According to PBE+D3(BJ), orthorhombic bismuth selenide [Pnma] (-1.5% biaxial strain in the (010) plane) has a calculated direct gap Eg,dir of 0.860 eV. Experimentally, unstrained Bi2Se3 (tetradymite, R-3m) has a band gap of 0.27 eV (298 K).
According to GLLB-SC, a sheet of PbSnO2 (+0.8% biaxial strain in its plane) (remark: doubtful) has an effective mass of electrons of 0.60 m0.
According to DFT-LDA, monoclinic Cd2I3P3Si2 [Cm] (at 4 GPa) has an electronic DOS in a window of about ±0.2 eV centered on the Fermi energy of 0.351 states/eV per atom.
According to SevenNet-0 (machine-learned potential), tetragonal NSZr2 [P4/mmm] has an incompressibility of 191 GPa.